4H-carborundum, S–H defect pair (S_C–Hᵢ), 4H polytype, charge +1, Cs symmetry, local vibrational mode: the 2nd highest of 3 | DFT (r2SCAN) | share of the mode's kinetic energy (on the defect's H) 0.94 | angle of the motion from the c axis (for the defect's H) 90 degrees
MoOF₂ adsorbate on Mo(321) | detailed balance with unit sticking on rev-vdW-DF2 (remark: this method missed its lab check on binding energies; some starts fell apart, so it may be short-lived) | log10 of the desorption rate constant in s⁻¹ (200 °C) -38.9 | log10 of the desorption rate constant in s⁻¹ (300 °C) -28.8 | log10 of the desorption rate constant in s⁻¹ (400 °C) -21.8
tetragonal (P42/nmc) ZrO₂:Mg with Mg at a cation-site fraction of 6.25% and compensating V_O at an O-site fraction of 3.12%, clamped to the polar phase's (001) plane at -2% biaxial strain, in its own lowest orientation, one quasi-random Zr30Mg2O62 cell | DFT (PBEsol) (remark: not checked against measurements) | mean optical permittivity 5.40
ScSi (Cmcm), randomly placed Si vacancies, 6.2 per 100 lattice sites, or 12% of the Si sites, atoms at rest, averaged over directions | LDA + Kubo-Greenwood on PBEsol geometries (remark: not checked against measurements; run without spin, though such a defect may be magnetic) | residual resistivity 126 μΩ cm | residual resistivity per defect concentration 20 μΩ cm per % of sites
Rh (Fm-3m), free-standing 1.21 nm thick (110) film, 9 atomic layers | PBEsol on rescaled r²SCAN geometries (remark: functionals differ widely on its moments) | density of states at the Fermi level 1.56 states/(eV atom)
vapor-phase RhCl(OH) splitting into neutral RhCl and OH fragments | r²SCAN-D4//ωB97X-D3(BJ) (remark: not checked against measurements) | bond dissociation energy at 0 K 3.20 eV
alpha-quartz silicon dioxide (P3₂21, trigonal), Cr-for-Si substitution (CrSi), charge -2, spin 2, about C2 symmetry, nucleus: Cr with 4 O at 1.97 to 1.98 Å, part of the defect and with the most spin | DD-PBE0 on HSE06 geometries (remark: transition-metal guests' couplings missed their lab check; the orbital term is left out, and may be large) | isotropic ⁵³Cr hyperfine coupling a 25.0 MHz | axial ⁵³Cr hyperfine coupling b (A∥ = a + 2b) -5.21 MHz
dissociation of adsorbed SiCl₃CH₃ into adsorbed CH₃ and SiCl₃ on the Si-terminated NbSi₂(101̄2) surface | r²SCAN+rVV10//rev-vdW-DF2 (remark: the same calculation in rev-vdW-DF2 missed its lab check; a lower path, on which other bonds change too, may exist; only an estimate, as no saddle converged) | activation barrier from the adsorbed reactant 1.61 eV | energy of the transition state relative to the gas-phase reactant 1.18 eV
amorphous In-Ga-Zn oxide (In:Ga:Zn = 3:1:2), In atom (neighbours O at 2.08, 2.13, 2.27, 2.29 and 2.32 Å; H at 1.95 Å; nearest metal Zn at 3.18 Å; 1.95 Å from the defect) at an O vacancy holding one H (charge +1; as H on metal; the missing O was bonded to 4 In; nearest metals In at 2.1 Å, In at 2.3 Å, In at 2.3 Å, In at 2.5 Å and Ga at 3.5 Å) | LAK ΔSCF on r²SCAN geometries (remark: not checked against measurements; a learned potential made the glass; without the cell's charged background, about 0.2 eV higher per unit of positive charge) | core-level In 3d binding-energy shift (relative to its element's mean in the defect-free film) 0.29 eV
Al self-diffusion along the coherent interface of Al(111) with Ti-terminated TiN(111), matched at 1:1 surface cells, rotated by 0°, TiN strained by -5.6% and -5.6% | DFT (r2SCAN) (remark: this method missed its lab check; an idealized interface; may depend on the cell's width) | formation energy of the Al self-interstitial 3.46 eV
(100) face of bare copper, ordered monolayer of the thiol C18H38S (R-SH → RS* + ½ H2, R = octadecyl), 5.26 molecules per nm², 2 per cell | rev-vdW-DF2 (remark: not checked against measurements) | work function of the uncoated surface 4.83 eV
low-density a-InGaZnO₄ model with ρ = 5.24 g·cm⁻³, O atom (bonded to 3 Zn; 2.93 Å from the defect) at an O vacancy (charge 0; the missing O was bonded to 1 In and 2 Zn; nearest metals Zn at 1.6 Å, In at 1.8 Å, Zn at 2.1 Å, Zn at 3.8 Å and In at 4.0 Å) | DFT (r2SCAN) (remark: not checked against measurements; a learned potential made the glass; with the core hole its sign may differ) | initial-state O 1s binding-energy shift (relative to its element's mean in the defect-free film) -0.59 eV | initial-state O 1s binding-energy shift (relative to the same atom without the defect) 0.08 eV
wurtzite aluminium nitride, C–vacancy defect pair (CN–VN), charge +1, spin 1/2, about Cs symmetry, nucleus: Al with 3 N at 1.83 to 1.85 Å, with the most spin, mean of 2 alike | r²SCAN on HSE06 geometries | quadrupole coupling eQVzz/h of ²⁷Al 21.8 MHz | net spin on the atom (in its Voronoi cell) 0.195 electrons
wurtzite-type GaN with Sc substituting 50% of the cations in c-axis-oriented columns, stress-free, Ga24Sc24N48 cell, single domain | DFT (r2SCAN) (remark: the same calculation in r2SCAN+rVV10 missed its lab check) | piezoelectric constant d33 24.4 pm/V | piezoelectric constant d31 -8.9 pm/V | piezoelectric constant d15 -2.4 pm/V | piezoelectric constant d33,f of a clamped film (along c) 12.08 pm/V
a-Si₃N₄ with 4.3 NH₂/nm² and 4.3 NH/nm², MoCl5 adsorbed on a full inhibitor layer of butanoic acid (bound by nPrCOOH + NH2* → C4H7O2* + NH3; 4.3 per nm²), less one molecule per cell,, 1.16 nm² cell | HSE06-D3(BJ)//r²SCAN+rVV10 (remark: not checked against measurements; one patch of a glass that a learned potential made; the slab has a lower form) | molecular adsorption energy (negative if bound) -0.99 eV
non-crystalline Ga-Zn oxide of metal composition Ga:Zn = 5:1, O atom (bonded to 1 Ga and 2 Zn; to 1 Ga and 3 Zn without the defect; 2.94 Å from the defect) at an O vacancy (charge 0; the missing O was bonded to 2 Ga and 2 Zn; nearest metals Zn at 1.6 Å, Ga at 1.6 Å, Zn at 2.2 Å, Ga at 2.3 Å and Ga at 3.2 Å) | HSE06 on r²SCAN geometries (remark: such values missed their lab check; a learned potential made the glass) | quadrupole coupling C_Q of ¹⁷O 4.43 MHz
cubic indium sesquioxide, F–H defect pair (Fᵢ–Hᵢ), charge +1, spin 1/2, about C1 symmetry, nucleus: In with 6 O at 2.10 to 2.22 Å, 2.22 Å from the atom with the most spin | r²SCAN on HSE06 geometries (remark: the defect's images may have set the spin's place) | quadrupole coupling eQVzz/h of ¹¹⁵In -120 MHz | net spin on the atom (in its Voronoi cell) -0.001 electrons
anatase TiO₂:Zn,H (1 Zn replacing Ti, 2 interstitial H, 8-formula-unit cell), lowest arrangement found, stress-free | r²SCAN+rVV10 (remark: this method missed its lab check; these methods wrongly put other TiO2 phases below rutile) | energy relative to the rutile phase 38.5 meV per formula unit
XeF₂(ads) on surface-fluorinated monoclinic-phase HfO₂(1̄11) with 18.3 F per 100 Å², coverage 0.76 per nm², intact | r²SCAN+rVV10 (remark: not checked against measurements; the surface is metastable, as it has a lower form; a bond of the surface opens) | adsorption energy (negative if bound) -0.99 eV
alpha-aluminium oxide (R3̄c, rhombohedral), Au interstitial (Auᵢ), net spin 0 μB at charge +5 and 1 μB at charge +4 | HISS (remark: the same atoms are lower as another defect; one charge is never the lowest (negative U); an unsure charge correction; such barriers missed their lab check, and real ones can be far lower) | classical capture barrier from the configuration-coordinate curves (hole capture at charge +4) 0.14 eV | Marcus capture barrier (hole capture at charge +4) 0.14 eV
layer of adsorbed CH₃ on aluminum-terminated RuAl (100), 1.07 nm² cell | rev-vdW-DF2 | work function (6.5 per nm²) 5.05 eV | mean Bader charge per adsorbate (6.5 per nm²) -0.74 e | work function (7.4 per nm²) 5.18 eV | mean Bader charge per adsorbate (7.4 per nm²) -0.73 e | work function (8.4 per nm²) 5.28 eV | mean Bader charge per adsorbate (8.4 per nm²) -0.71 e
P at the Σ7 (0001) twist grain boundary in hcp Ru, substituting for Ru 1.1 Å from the boundary plane, one solute atom per 1.33 nm² | DFT (r2SCAN) (remark: this method missed its lab check) | segregation energy from a substitutional site in bulk Ru (negative if bound) -0.35 eV
the gas-phase dissociative ionization e⁻ + SiMeCl3 → SiCl3 + CH3⁺ + 2 e⁻ | PBE0-D3(BJ)//ωB97X-D3(BJ) (remark: not checked against measurements) | thermochemical threshold energy at 0 K 13.85 eV
second intermediate in the aqueous cleavage of the Ge-Ge bond of Ge(GeH3)(OH)2-GeH3 (a cluster model of germanium) by water, 3 further explicit waters, in pure water, associative path; at this point: with the bond broken and a new group on the center | ωB97M-V/SMD//B3LYP-D4 | intrinsic atomic orbital charge on the central Ge 1.34 e | intrinsic atomic orbital charge on the leaving Ge -0.39 e
borophosphosilicate glass (BPSG) with 3 B and 2 P atoms per 14 Si atoms (Si₂₈B₆P₄O₇₅ cell), one Ne atom | PBE0-D3(BJ) on r²SCAN+rVV10 geometries (remark: not checked against measurements; the glass is a bond-switching model; in some cells the top is approximate, as no saddle converged) | barrier to permeation (highest point of the easiest path through the glass, relative to the free gas, median over 5 cells) 0.38 eV | barrier to diffusion (highest point of the easiest path through the glass, relative to the lowest site, median over 5 cells) 0.46 eV
gaseous PtH(CH2CHCH2)2I | ωB97X-D3(BJ) (remark: a species has a lower, rearranged form) | dipole moment 5.97 D
the reaction Ti(CH3)2Cl2* + H* → Ti(CH3)Cl2* + CH4* on Al-terminated γ-TiAl(110) | rev-vdW-DF2 (remark: this method puts whole depositions too far uphill) | reaction energy (each species adsorbed separately) 0.26 eV
second intermediate in the aqueous cleavage of the Si-N bond of Si(NHSiH3)2F-NHSiH3 (a cluster model of silicon nitride) by HO2⁻ (keeping its O-O bond), 3 further explicit waters, etchant at 1 mol/L, associative path; at this point: adduct | ωB97M-V/SMD//B3LYP-D4 | Si-N Wiberg bond order (bond to the leaving group) 0.49 | intrinsic atomic orbital charge on the central Si 1.78 e | intrinsic atomic orbital charge on the leaving N -0.95 e | Si-O Wiberg bond order (new bond) 0.56
gas-phase electron-impact dissociative ionization Hf(OH) + e⁻ → Hf⁺ + OH + 2e⁻ | CCSD(T)//ωB97X-D3(BJ) (remark: not checked against measurements; an atom's spin-orbit lowering may be too small) | thermochemical threshold energy at 0 K 12.17 eV
gas-phase reaction Be(NEtMe)2 → BeH(NEtMe) + MeN=CHMe | transition-state theory on PBE0-D3(BJ) (remark: not checked against measurements; the saddle lies below the separated products) | log10 of the high-pressure rate constant in s⁻¹ (200 °C) -4.4 | log10 of the high-pressure rate constant in s⁻¹ (300 °C) -1.3 | log10 of the high-pressure rate constant in s⁻¹ (400 °C) 0.9
aqueous cleavage of the Si-N bond of Si(OH)2-NH in the ring Si(OH)2NH(SiH2NH)3 (a cluster model of silicon nitride) by F⁻, 3 further explicit waters, etchant at 1 mol/L, associative path | r²SCAN-D4/SMD//B3LYP-D4 (remark: this method missed its lab check) | Gibbs energy of the reactant complex relative to the separated reactants (25 °C) 10.6 kJ/mol | Gibbs energy of the first transition state relative to the separated reactants (Si-F forms, 25 °C) 29.9 kJ/mol | Gibbs energy of the first intermediate relative to the separated reactants (adduct, 25 °C) 22.5 kJ/mol | Gibbs energy of the second transition state relative to the separated reactants (H transfer, 25 °C) 60.8 kJ/mol | Gibbs energy of the second intermediate relative to the separated reactants (adduct, 25 °C) 60.3 kJ/mol | Gibbs energy of the third intermediate relative to the separated reactants (adduct, 25 °C) 59.6 kJ/mol
tetragonal (P42/nmc) Hf₀.₇₅Zr₀.₂₅O₂ with uncompensated O vacancies on 3.12% of the O sites, stress-free, one quasi-random Hf24Zr8O62 cell | DFT (LDA) (remark: not checked against measurements) | calculated band gap (counting any defect levels) 0.84 eV